Calculated properties

When one impact of a neutral 25 eV He atom on uncovered W(100) substrate (target at 0 K, bombarded at normal incidence, line of incidence 0.42 Å from W in the surface plane and 1.76 Å from W 1.5 Å beneath it, depth zero at the highest host atom, negative on the vacuum side) is calculated with r²SCAN molecular dynamics (remark: one trajectory, not a mean), the E_kin,proj(t = 0.4 fs) is 24.98 eV, the E_kin,proj(t = 2.2 fs) is 24.91 eV, the E_kin,proj(t = 4.1 fs) is 24.76 eV, the E_kin,proj(t = 6 fs) is 23.50 eV, the E_kin,proj(t = 8.5 fs) is 3.73 eV and the E_kin,proj(t = 11 fs) is 20.84 eV.
We ran r²SCAN molecular dynamics on one impact of a neutral 4 eV Xe atom on bare Pt(111) (incident at 45° from the normal, on a line that passes 1.84 Å from Pt at the top and 1.91 Å from Pt at the top, slab at 0 K, depths below the host's highest atom, negative above it) (remark: one trajectory, not a mean) and found that its E_kin,proj(t = 142.7 fs) is 2.34 eV, its E_kin,proj(t = 172.7 fs) is 2.23 eV, its E_kin,proj(t = 244.7 fs) is 2.58 eV, its E_kin,proj(t = 316.7 fs) is 2.63 eV, its E_kin,proj(t = 388.7 fs) is 2.59 eV and its E_kin,proj(t = 460.7 fs) is 2.55 eV.
When one impact of a neutral 25 eV Ar atom on clean Si(100)-p(2×2) with buckled dimers (incident along the normal, on a line that passes 1.31 Å from Si 0.7 Å below the top and 0.90 Å from Si 1.4 Å below the top, slab at 0 K, depths below the host's highest atom, negative above it) is calculated with r²SCAN molecular dynamics (remark: one trajectory, not a mean), the E_kin,proj(t = 37.3 fs) is 3.22 eV, the E_kin,proj(t = 63.4 fs) is 0.86 eV, the E_kin,proj(t = 135 fs) is 0.33 eV, the E_kin,proj(t = 219 fs) is 0.74 eV, the E_kin,proj(t = 303 fs) is 1.29 eV and the E_kin,proj(t = 351 fs) is 1.34 eV.